First-principles data

[r2SCAN] aluminum nitride (P63mc), cleavage along a (10-10) plane doped with Ge at Al sites, wurtzite-type, Ge sheet concentration 1.62 nm⁻², i.e. 1 per 4 (1×1) cells of the plane, no net charge, original interplanar gap of 1.79 Å at the cut, each half ending in Al and N, Ge at the surface following cleavage and relaxation (remark: may depend on the slab's thickness; may be a surface state): ionization energy from the highest occupied level of the Ge-containing surface = 5.14 eV